{"formula": "S-for-Al substitution at the CSL interface of RuAl(110) and TiN(111) (N-terminated)", "case": "one impurity atom per 1.64 nm², near-coincidence match of 13:21 surface cells, in-plane rotation 11.3°, misfit accommodated by straining TiN 1.7% and -1.2%", "xc": "RPBE", "remark": "the same calculation in r2SCAN missed its lab check; an idealized interface, with no sites tried inside the TiN", "change in ideal work of separation per segregant atom, Rice-Wang thermodynamic model, segregant on the TiN fracture surface (negative if embrittling) [eV]": 2.19}
{"formula": "halite-structure MgO with 4 Sc and 2 vacancies on the Mg sublattice per 16 formula units", "case": "most stable configuration found, fully relaxed (zero stress), space group C2/m, a ≤ b ≤ c in pseudocubic setting, single domain, clamped, 0 K", "xc": "LDA", "remark": "the same calculation in r2SCAN+rVV10 missed its lab check; r2SCAN+rVV10 misses the rise in permittivity seen in real (Be,Mg)O films", "smallest principal value of the zero-frequency dielectric tensor": 11.6, "intermediate principal static relative permittivity": 12.3, "largest eigenvalue of the static dielectric tensor": 15.1}
{"formula": "m-ZrO₂", "case": "complex of a carbon atom occupying an oxygen lattice site and a lanthanum atom occupying a zirconium lattice site, lowest formation energy configuration for each q", "xc": "HSE06", "remark": "not checked against measurements", "E_f(strained) − E_f(unstrained) for q = +3 at EF = E_VBM, hydrostatic ΔV/V0 = -1.5% [meV]": 205, "E_f(strained) − E_f(unstrained) for q = +3 at EF = E_VBM, hydrostatic ΔV/V0 = +1.5% [meV]": -287, "strain-induced shift in formation energy under +2% in-plane biaxial strain on (001), q = +3, EF = E_VBM [meV]": -638, "ΔEf (q = +3, EF = E_VBM) at -1% strain under uniaxial stress along [100] [meV]": -21, "ΔEf (q = +3, EF = E_VBM) at +1% strain under uniaxial stress along [100] [meV]": -1}
{"formula": "cubic AlSb", "sg": "F-43m", "case": "C_Sb substitutional defect at a 30° Shockley partial with Al core, Burgers vector 1/6⟨112⟩, line along ⟨110⟩, glide plane (111), core structure: glide set, with its core atoms paired along the line, one defect per 17.5 Å of line", "xc": "r2SCAN", "remark": "this method missed its lab check in Si; includes the potential of a charged line, which depends on the cell", "segregation energy to the dislocation for charge state -1, sign chosen so that positive means attraction [eV]": 0.31}
{"formula": "gaseous GeF4(NH3)", "case": "name: amminetetrafluorogermanium", "xc": "CCSD(T)//ωB97X-D3(BJ)", "remark": "not checked against measurements", "IP_vert [eV]": 13.51, "first adiabatic ionization energy (cation fragmented but still loosely held together) [eV]": 10.39, "adiabatic electron affinity (optimised anion fragmented but still loosely held together) [eV]": 0.84, "vertical detachment energy (VDE) of the anion as a loosely bound fragment complex [eV]": 3.93}
{"formula": "near-interfacial V_O defect (neighbor substitution: 2 Hf → 2 Al) in the all-amorphous HfO₂/InGaZnO₄ heterostructure", "case": "5.7 Å deep in a-HfO₂, measured from interface 1", "xc": "HSE06", "remark": "one site in one model; the defect moves or rebonds away from this site; includes a wider rearrangement of the stack; this method missed its lab check", "(+2/0) charge transition level above the a-InGaZnO₄ VBM [eV]": 1.50}
{"formula": "otherwise clean InP(110)", "case": "reaction Cl* + H* → HCl(g) (recombinative desorption) at two bonded surface atoms (In-Cl and P-H), 1.47 nm² cell", "xc": "HSE06-D3(BJ)//r2SCAN+rVV10", "remark": "r2SCAN+rVV10 missed its lab check on barriers", "activation barrier [eV]": 1.42, "backward barrier from the adsorbed products [eV]": 0.24, "overall reaction barrier, maximum energy rise from any state to a subsequent state, including product desorption [eV]": 1.56}
{"formula": "β-Si₃N₄(0001) with NH₂ and NH coverages of 6.0 and 6.0 nm⁻²", "case": "band of the N-H stretch of weakly hydrogen-bonded NH bonded to two Si (one mode per cell) at the reacting site after the step N-H* + N-HfCl3* → (N)2HfCl2* + HCl (earlier: HfCl4 binds at N-H and loses Cl as HCl), cell area 1.5 nm²", "xc": "rev-vdW-DF2", "remark": "the product may have lower forms", "avg. bond length (stretching bonds) [angstrom]": 1.028}